Compound & Symmetry & Case & Method & Result \\
\hline
monoclinic Co$_2$Sb$_2$O$_5$ & P2$_1$/c, no. 14 & - & r2SCAN+U+rVV10 & density 5.58 g/cm³; energy above competing phases 80 meV/atom \\
triclinic BiMoS$_3$ & P1, no. 1 & - & r2SCAN+rVV10 & density 5.92 g/cm³; energy above competing phases 39 meV/atom; cohesive energy 4.26 eV/atom; states at Fermi level 0.11 per eV per atom \\
Fe5CoPt2 & R-3m & - & r2SCAN meta-GGA & density 11.64 g/cm³; cohesive energy 5.11 eV/atom; states at Fermi level 0.72 per eV per atom \\
rhombohedral Ba$_4$CuO$_4$ & R$\bar{3}$m, no. 166 & - & r2SCAN meta-GGA & density 5.10 g/cm³; energy above competing phases 221 meV/atom; cohesive energy 4.83 eV/atom; states at Fermi level 0.21 per eV per atom \\
Zn2Ti2O5 & P-3m1 & - & r2SCAN+U & density 4.14 g/cm³; energy above competing phases 122 meV/atom \\
rhombohedral PtGaTe$_3$ & R$\bar{3}$, no. 148 & spin-paired calculation & r2SCAN+rVV10 & density 7.91 g/cm³; cohesive energy 3.66 eV/atom; states at Fermi level 0.029 per eV per atom \\
tetragonal HgCd$_2$BeTe$_4$ & I$\bar{4}$2m, no. 121 & - & r2SCAN+rVV10 & density 6.32 g/cm³; energy above competing phases 16 meV/atom; cohesive energy 2.56 eV/atom \\
monoclinic PdOsS$_3$ & P2$_1$/c, no. 14 & - & r2SCAN+rVV10 & density 8.06 g/cm³; energy above competing phases 205 meV/atom; cohesive energy 4.75 eV/atom; states at Fermi level 0.10 per eV per atom \\
CaV2O6 & Pbcn & - & r2SCAN+rVV10 & density 3.96 g/cm³; energy above competing phases -23 meV/atom; cohesive energy 6.09 eV/atom \\
W3Ni & P-1 & - & r2SCAN meta-GGA & density 17.44 g/cm³; energy above competing phases 43 meV/atom; cohesive energy 7.12 eV/atom \\
rhombohedral Bi$_3$SbTe$_6$ & R3m, no. 160 & - & r2SCAN+rVV10 & density 7.29 g/cm³; energy above competing phases 0 meV/atom; cohesive energy 2.78 eV/atom \\
hexagonal CuMnRh$_2$O$_5$ & P$\bar{6}$m2, no. 187 & - & r2SCAN+U & density 6.65 g/cm³; energy above competing phases 52 meV/atom \\
trigonal InGa$_3$Se$_6$ & P$\bar{3}$m1, no. 164 & - & r2SCAN+rVV10 & density 5.59 g/cm³; energy above competing phases 168 meV/atom; cohesive energy 3.32 eV/atom; states at Fermi level 0.37 per eV per atom \\
monoclinic ScW$_2$N$_5$ & Cm, no. 8 & - & r2SCAN meta-GGA & density 7.19 g/cm³; energy above competing phases -13 meV/atom; cohesive energy 6.40 eV/atom; states at Fermi level 0.02 per eV per atom \\
monoclinic ZrAsF & P2, no. 3 & - & r2SCAN+rVV10 & density 6.03 g/cm³; energy above competing phases 93 meV/atom; cohesive energy 5.62 eV/atom; states at Fermi level 0.18 per eV per atom \\
Ca2Ag2SiO5 & C2 & no spin & r2SCAN meta-GGA & density 4.34 g/cm³; cohesive energy 5.22 eV/atom \\
Ca38Mn7Bi15N15 & P4/mmm & - & r2SCAN+rVV10 & density 5.33 g/cm³; energy above competing phases 19 meV/atom; cohesive energy 4.03 eV/atom \\
orthorhombic RbN & Pmmm, no. 47 & - & r2SCAN meta-GGA & density 2.45 g/cm³; energy above competing phases 54 meV/atom; cohesive energy 2.86 eV/atom; states at Fermi level 0.25 per eV per atom \\
La2PdS5 & Pnma & no spin & r2SCAN+rVV10 & density 4.89 g/cm³; cohesive energy 5.11 eV/atom \\
tetragonal Hf$_3$GeO$_8$ & I$\bar{4}$2m, no. 121 & - & r2SCAN meta-GGA & density 9.43 g/cm³; cohesive energy 7.11 eV/atom \\
monoclinic BaAlSn$_3$ & Cm, no. 8 & - & r2SCAN meta-GGA & density 5.54 g/cm³; energy above competing phases -1 meV/atom; cohesive energy 3.50 eV/atom; states at Fermi level 0.11 per eV per atom \\
monoclinic NiGeWO$_6$ & P2/c, no. 13 & - & r2SCAN+U & density 7.47 g/cm³; energy above competing phases 25 meV/atom \\
monoclinic CoRhSbAs$_3$ & P2$_1$/c, no. 14 & spin-paired calculation & r2SCAN+rVV10 & density 8.04 g/cm³; cohesive energy 4.17 eV/atom \\
monoclinic LiLa$_3$HfTiO$_9$ & Pc, no. 7 & - & r2SCAN meta-GGA & density 6.80 g/cm³; energy above competing phases 20 meV/atom; cohesive energy 6.89 eV/atom \\
monoclinic MoPNSe$_3$ & Pm, no. 6 & - & r2SCAN+rVV10 & density 4.91 g/cm³; energy above competing phases 64 meV/atom; cohesive energy 4.19 eV/atom \\
tetragonal V$_2$Cr$_3$Si & P4/nmm, no. 129 & - & r2SCAN meta-GGA & density 6.24 g/cm³; energy above competing phases 74 meV/atom; cohesive energy 4.30 eV/atom; states at Fermi level 0.45 per eV per atom \\
Mn2CuGa & P4/mmm & - & r2SCAN meta-GGA & density 7.37 g/cm³; states at Fermi level 0.408 per eV per atom \\
cubic Li$_3$O & Fd$\bar{3}$m, no. 227 & - & r2SCAN meta-GGA & density 1.04 g/cm³; energy above competing phases 141 meV/atom; cohesive energy 3.24 eV/atom; states at Fermi level 0.04 per eV per atom \\
orthorhombic Y$_2$Fe$_3$RhGe$_4$ & Ibam, no. 72 & - & r2SCAN meta-GGA & density 7.25 g/cm³; energy above competing phases 46 meV/atom; cohesive energy 4.87 eV/atom; states at Fermi level 0.55 per eV per atom \\
monoclinic BiMoO$_4$ & C2/c, no. 15 & - & r2SCAN meta-GGA & density 7.56 g/cm³; energy above competing phases 52 meV/atom; cohesive energy 5.00 eV/atom; states at Fermi level 0.24 per eV per atom \\
hexagonal TiMnSi & P$\bar{6}$2m, no. 189 & - & r2SCAN meta-GGA & density 5.08 g/cm³; energy above competing phases -92 meV/atom; cohesive energy 4.86 eV/atom; states at Fermi level 0.44 per eV per atom \\
rhombohedral Li$_4$Zn$_7$CoMo$_8$Re$_4$O$_{48}$ & R3m, no. 160 & - & r2SCAN+U & density 1.64 g/cm³; energy above competing phases 124 meV/atom \\